First-principles data

Ga2AlAs3 [I-4m2], Sn substituting for Ga, under -1.2% of biaxial strain in the (001) plane, 1 in 10 by GGA-PBEsol -> lattice constant a 3.963 Å, lattice constant c 17.59 Å, mean distance from the doped site to its 4 nearest neighbours 2.621 Å, change in volume per atom 1.652 %
CaPt₂AlSi [P4/nmm] by HSE06 -> density of states within about 0.4 eV of the Fermi level 0.450 states/eV per atom